DFT (r2SCAN) predicts that Sr2NiIrAl4 in Amm2, #38 has a C_abs/V of a small sphere in water (400–700 nm) of 26 μm²/μm³ and a C_abs/V of a small sphere in water (700–1350 nm) of 6.6 μm²/μm³. DFT (r2SCAN) predicts that YPt3As in I4mm, #107 has a shortest Pt–As distance of 2.33 Å and a shortest Y–Pt distance of 2.98 Å. DFT (r2SCAN) predicts that BaMgIr in P4/nmm, #129 has a reflectivity at 450 nm of 50 %, a reflectivity at 550 nm of 52 %, a reflectivity at 633 nm of 50 % and a reflectivity at 650 nm of 49 %. r2SCAN+rVV10 gives W3Te2S4 in P3m1, #156 a bulk modulus −V(∂P/∂V) of 35.5 GPa. DFT (r2SCAN) gives Ca4PdAu3 in Pmm2 a Re(ε) at 633 nm of -4.4 and an imaginary part of the dielectric function at 633 nm of 12. DFT (r2SCAN) predicts that BiScO3 in P21/c has an avg. Bader vol. (Bi) of 19.7 Å^3, an avg. Bader vol. (Sc) of 8.5 Å^3 and an avg. Bader vol. (O) of 13.9 Å^3. DFT (r2SCAN) gives Sr3Cu2Si3 in Cmcm, #63 a perceptual lightness L* of 73, an a* coordinate in CIELAB color space of -4, a yellowness (b*) of 8 and a CIELAB chroma C* of 8. r2SCAN+rVV10 gives In3Se4 in C2/m, #12 a 5s-projected electron count per In site in the occupied bands of 1.1, a mean energy of the filled indium 5s states measured from the Fermi level of -5.86 eV, a 5p-projected electron count per In site in the occupied bands of 1.5, a 4p-projected electron count per Se site in the occupied bands of 4.5 and a mean energy of the filled selenium 4p states measured from the Fermi level of -3.38 eV. r2SCAN+rVV10 predicts that La3SbN in P63/mmc, #194 has a site-projected magnetic moment of La of 0.05 μ_B. GW (G₀W₀@r2SCAN) gives PdGeF6 in R-3, #148 a calculated band gap Eg of 5.65 eV. DFT (r2SCAN) gives MnPd5Zn6 in Immm, #71 a product of resistivity and electron mean free path along the least favourable axis of 20.8 ×10⁻¹⁶ Ω m² and a spin polarization of the current of 43 %. r2SCAN+U gives Ni2Fe3Sn(PO4)6 in R3 a formation energy from the elements of -2.10 eV per atom.